Computed values

We ran r²SCAN on monoclinic terbium(III) oxide (remark: 4f moments left out) and found that its magnetic moment is 0.00 μB per atom.
We ran r2SCAN+U on chromium tantalate (I4₁md) and found that its largest atomic moment is 2.44 μB, its magnetisation is 0.00 T and its lead of parallel spins over the best other order is -1 meV per magnetic atom.
We ran PBE on wurtzite cadmium telluride (P6₃mc) and found that its formation energy is -0.46 eV per atom. Experimentally, CdTe (cubic, F-43m) has a formation enthalpy of -100.8 kJ/mol, or -0.5224 eV/atom (298 K).
When SrCaHf₂O₆ (Imm2) is calculated with PBE0, the magnetic moment is 0.00 μB per atom.
When Li₄Ni₃Cu₉ (R32) is calculated with r²SCAN, the magnetic moment is 0.00 μB per atom.
When Pa₂Ag (R-3m) is calculated with optB86b-vdW, the magnetic moment is 0.00 μB per atom.
We ran PBE on beryllium tetraboride (Pnnm) (non-spin-polarized) and found that its formation energy is 0.13 eV per atom. As measured, BeB4 (phase not stated) has a formation enthalpy of -20.8 kcal/mol (298 K).
When GdYSe₂S (Cmcm) is calculated with r2SCAN+rVV10, the shear modulus is 37 GPa and the Young's modulus is 96 GPa.
We ran r²SCAN on Eu2Y3P4 (R-3m) (remark: the magnetic order is undecided) and found that its magnetic moment is 1.65 μB per atom.
When Ca4Mn3O7 (C2/m) is calculated with r2SCAN+U, the formation energy is -2.71 eV per atom.
We ran r²SCAN on Cu3Pd2O5 (P42/m) and found that its largest altermagnetic splitting is 0.37 eV, its mean altermagnetic splitting is 0.066 eV and its lead of the best altermagnetic order over the best other is 3.9 meV per magnetic atom.
We ran PBE on LaMgAg (P-62m) and found that its formation energy is -0.28 eV per atom.
We ran r2SCAN+rVV10 on Rb₂KMgCl₅ (P4/mmm) and found that its volume is 29.4 Å³ per atom.
We ran r²SCAN on Y(OH)2F (P21/m) and found that its electronic permittivity by r2SCAN is 2.89.
When CsNpO4 (Cmcm) is calculated with PBE, the formation energy is -2.46 eV per atom.
We ran r2SCAN+U on Ni₂O(SO₄) (I4₁/amd) and found that its volume is 10.9 Å³ per atom.
We ran r2SCAN+U+rVV10 on Sr₃FeO₅ (Immm) and found that its largest atomic moment is 3.46 μB, its magnetisation is 0.37 T, its size of the spin polarisation at Fermi level is 100 % and its lead of parallel spins over the best other order is 5 meV per magnetic atom.
When Au₇B (R-3) (non-spin-polarized) is calculated with r²SCAN, the volume is 16.6 Å³ per atom.
When Co₅Pd (P-3m1) is calculated with r²SCAN, the density is 9.55 g/cm³, the energy above competing phases is 80 meV/atom, the cohesive energy is 4.55 eV/atom and the states at Fermi level is 0.75 per eV per atom.
We ran r²SCAN on TlMo6Se8 (R-3) and found that its volume is 22.3 Å³ per atom.
When GdBiO3 (R-3) is calculated with r²SCAN, the magnetic moment is 0.00 μB per atom.
When BaZnS₂ (Cmc2₁) is calculated with HSEsol, the calculated band gap is 2.76 eV.
When Tl₃CrS₄ (I-43m) is calculated with r²SCAN, the magnetic moment is 0.12 μB per atom.
When LiMnPdSn (F-43m) is calculated with PBE, the volume is 16.1 Å³ per atom.